First-principles data

LaAgSnTe3 (P21/m); r2SCAN with spin–orbit coupling (remark: The undoped crystal's own electrons and holes change the coefficient by 10 μV/K or more up to 10¹⁸ per cm³ at 900 K, and the second set's often at heavier doping and lower temperature too. Those values hang on the gap, and on giving electrons and holes the same relaxation time. r2SCAN usually makes a gap too narrow. HSE06 gives these bands a gap of 1.11 eV); intrinsic Seebeck coefficient along the least conductive principal axis at 900 K: 59 μV K⁻¹
BaZnTiSe4 (P4/nbm, #125); r2SCAN with spin–orbit coupling; undoped c-axis Seebeck coefficient at 900 K: -13 μV K⁻¹
Hf2Ru3Sb2 (R3m, #160); HSE06 with spin–orbit coupling; Seebeck coefficient S of the undoped material at 600 K: 695 μV K⁻¹; Seebeck coefficient S of the undoped material at 900 K: 497 μV K⁻¹
Ba3As2P (P-62m, #189); r2SCAN with spin–orbit coupling (remark: The undoped crystal's own electrons and holes change the coefficient by 10 μV/K or more up to 10¹⁸ per cm³ at 600 K and up to 10²⁰ at 900 K, and the second set's often at heavier doping and lower temperature too. Those values, of which some even have their sign reversed, hang on the gap, and on giving electrons and holes the same relaxation time. r2SCAN usually makes a gap too narrow. HSE06 gives these bands a gap of 0.91 eV); Seebeck coefficient along a at zero doping and T = 300 K: -346 μV K⁻¹
ordered LaSe1.75S0.25 (P1, #1); r2SCAN with spin–orbit coupling (remark: The undoped crystal's own electrons and holes change the coefficient by 10 μV/K or more up to 10¹⁹ per cm³ at 600 K and up to 10¹⁹ at 900 K, and the second set's often at heavier doping and lower temperature too. Those values hang on the gap, and on giving electrons and holes the same relaxation time. r2SCAN usually makes a gap too narrow); zero-doping Seebeck coefficient at 300 K in the second most conductive principal direction: 113 μV K⁻¹
ThCr2B6 (Immm, #71); HSE06 with spin–orbit coupling; undoped c-axis Seebeck coefficient at 300 K: 0 μV K⁻¹; undoped c-axis Seebeck coefficient at 600 K: -2 μV K⁻¹; undoped c-axis Seebeck coefficient at 900 K: -7 μV K⁻¹
Sm3AlC (Pm-3m, #221); HSE06; Seebeck coefficient S of the undoped material at 300 K: 3 μV K⁻¹; Seebeck coefficient S of the undoped material at 600 K: 20 μV K⁻¹; Seebeck coefficient S of the undoped material at 900 K: 25 μV K⁻¹
Y2Cu2O2TeSe (P4mm, #99); HSE06 with spin–orbit coupling; Seebeck coefficient S of the undoped material at 900 K: -172 μV K⁻¹
B6C (R-3m, #166); HSE06 with spin–orbit coupling; Seebeck coefficient S of the undoped material at 300 K: -25 μV K⁻¹; Seebeck coefficient S of the undoped material at 600 K: 1 μV K⁻¹; Seebeck coefficient S of the undoped material at 900 K: -1 μV K⁻¹
LiLaGe2 (Pnma); r2SCAN with spin–orbit coupling (remark: The undoped crystal's own electrons and holes change the coefficient by 10 μV/K or more up to 10²¹ per cm³ at 300 K, up to 10²¹ at 600 K and up to 10²¹ at 900 K, and the second set's often at heavier doping and lower temperature too. Those values, of which some even have their sign reversed, hang on the overlap, and on giving electrons and holes the same relaxation time. r2SCAN can close a real gap. HSE06 gives these bands no gap); Seebeck coefficient S of the undoped material at 900 K: -6 μV K⁻¹
LaAsTe (Pnma, #62); r2SCAN with spin–orbit coupling (remark: The undoped crystal's own electrons and holes change the coefficient by 10 μV/K or more up to 10¹⁸ per cm³ at 300 K, up to 10¹⁹ at 600 K and up to 10²⁰ at 900 K, and the second set's often at heavier doping and lower temperature too. Those values hang on the gap, and on giving electrons and holes the same relaxation time. r2SCAN usually makes a gap too narrow. HSE06 gives these bands a gap of 0.39 eV); Seebeck coefficient along a at zero doping and T = 300 K: 32 μV K⁻¹
tetragonal ruthenium sesquisilicide; r2SCAN with spin–orbit coupling (remark: The undoped crystal's own electrons and holes change the coefficient by 10 μV/K or more up to 10¹⁸ per cm³ at 600 K and up to 10¹⁹ at 900 K, and the second set's often at heavier doping and lower temperature too. Those values hang on the gap, and on giving electrons and holes the same relaxation time. HSE06 gives these bands a gap of 0.87 eV); Seebeck coefficient along a at zero doping and T = 300 K: 114 μV K⁻¹
Ba2AgSbO6 (I4/m, #87); HSE06 with spin–orbit coupling; Seebeck coefficient along a at zero doping and T = 900 K: -602 μV K⁻¹; undoped c-axis Seebeck coefficient at 900 K: 283 μV K⁻¹
calcium polonide (Fm-3m, #225); HSE06 with spin–orbit coupling; Seebeck coefficient S of the undoped material at 600 K: -59 μV K⁻¹
Al2Se5 (C2/m); HSE06 with spin–orbit coupling; intrinsic Seebeck coefficient along the direction of highest electrical conductivity at 900 K: -469 μV K⁻¹; zero-doping Seebeck coefficient at 900 K in the second most conductive principal direction: -367 μV K⁻¹; intrinsic Seebeck coefficient along the least conductive principal axis at 900 K: -140 μV K⁻¹
AgPdRhO4 (Imma, #74); HSE06 with spin–orbit coupling; Seebeck coefficient S of the undoped material at 600 K: -641 μV K⁻¹; Seebeck coefficient S of the undoped material at 900 K: -429 μV K⁻¹
LaYCu2O2S2 (P4mm, #99); r2SCAN with spin–orbit coupling; Seebeck coefficient along a at zero doping and T = 900 K: -594 μV K⁻¹; undoped c-axis Seebeck coefficient at 900 K: -806 μV K⁻¹
Ba5As2OS (Cmc21, #36); HSE06 with spin–orbit coupling; Seebeck coefficient along a at zero doping and T = 900 K: -10 μV K⁻¹
BaSrMgAsP (Cmc21); r2SCAN with spin–orbit coupling; undoped c-axis Seebeck coefficient at 600 K: -20 μV K⁻¹
SbAsTe3 (C2/m, #12); r2SCAN with spin–orbit coupling (remark: The undoped crystal's own electrons and holes change the coefficient by 10 μV/K or more up to 10¹⁸ per cm³ at 300 K, up to 10¹⁹ at 600 K and up to 10²⁰ at 900 K, and the second set's often at heavier doping and lower temperature too. Those values, of which some even have their sign reversed, hang on the gap, and on giving electrons and holes the same relaxation time. r2SCAN usually makes a gap too narrow. HSE06 gives these bands a gap of 0.35 eV); Seebeck coefficient S of the undoped material at 300 K: 44 μV K⁻¹
ordered Cd0.8Zn0.2Te (R3m, #160); HSE06 with spin–orbit coupling; Seebeck coefficient along a at zero doping and T = 600 K: -681 μV K⁻¹; undoped c-axis Seebeck coefficient at 600 K: -858 μV K⁻¹; undoped c-axis Seebeck coefficient at 900 K: -542 μV K⁻¹
WMo2Te4Se2 (P3m1, #156); r2SCAN with spin–orbit coupling (remark: The undoped crystal's own electrons and holes change the coefficient by 10 μV/K or more up to 10¹⁹ per cm³ at 600 K and up to 10²⁰ at 900 K, and the second set's often at heavier doping and lower temperature too. Those values, of which some even have their sign reversed, hang on the gap, and on giving electrons and holes the same relaxation time. r2SCAN usually makes a gap too narrow. HSE06 gives these bands a gap of 0.71 eV); undoped c-axis Seebeck coefficient at 300 K: 969 μV K⁻¹; undoped c-axis Seebeck coefficient at 900 K: -523 μV K⁻¹
SrNb2O4 (Pbcm, #57); r2SCAN with spin–orbit coupling; Seebeck coefficient S of the undoped material at 600 K: 142 μV K⁻¹
BaYCuTeSe2 (Cmcm); HSE06 with spin–orbit coupling; Seebeck coefficient S of the undoped material at 600 K: 24 μV K⁻¹
Sr3Mo2N6 (Imm2); HSE06 with spin–orbit coupling; Seebeck coefficient along a at zero doping and T = 900 K: -1009 μV K⁻¹; undoped c-axis Seebeck coefficient at 900 K: 519 μV K⁻¹
SrCaZnSbAs (Cmc21); r2SCAN with spin–orbit coupling (remark: The undoped crystal's own electrons and holes change the coefficient by 10 μV/K or more up to 10¹⁸ per cm³ at 900 K, and the second set's often at heavier doping and lower temperature too. Those values hang on the gap, and on giving electrons and holes the same relaxation time. r2SCAN usually makes a gap too narrow. HSE06 gives these bands a gap of 0.83 eV); Seebeck coefficient S of the undoped material at 300 K: 60 μV K⁻¹
Zn2Ga2O5 (R3m, #160); r2SCAN with spin–orbit coupling; Seebeck coefficient along a at zero doping and T = 900 K: -677 μV K⁻¹; undoped c-axis Seebeck coefficient at 900 K: -964 μV K⁻¹
trigonal GST-225; HSE06 with spin–orbit coupling; Seebeck coefficient S of the undoped material at 600 K: 111 μV K⁻¹; Seebeck coefficient S of the undoped material at 900 K: 72 μV K⁻¹
ordered Ba0.8Sr0.2Te (R-3m, #166); HSE06 with spin–orbit coupling; undoped c-axis Seebeck coefficient at 900 K: -326 μV K⁻¹
BaIn2As2 (P2/m, #10); HSE06 with spin–orbit coupling; Seebeck coefficient S of the undoped material at 300 K: -530 μV K⁻¹
HgVO3 (P-1, #2); r2SCAN with spin–orbit coupling; intrinsic Seebeck coefficient along the direction of highest electrical conductivity at 900 K: 984 μV K⁻¹; zero-doping Seebeck coefficient at 900 K in the second most conductive principal direction: -655 μV K⁻¹; intrinsic Seebeck coefficient along the least conductive principal axis at 900 K: -609 μV K⁻¹
La3BiO3 (C2/m, #12); r2SCAN with spin–orbit coupling (remark: The undoped crystal's own electrons and holes change the coefficient by 10 μV/K or more up to 10¹⁸ per cm³ at 600 K and up to 10¹⁹ at 900 K, and the second set's often at heavier doping and lower temperature too. Those values hang on the gap, and on giving electrons and holes the same relaxation time. r2SCAN usually makes a gap too narrow); intrinsic Seebeck coefficient along the least conductive principal axis at 300 K: -761 μV K⁻¹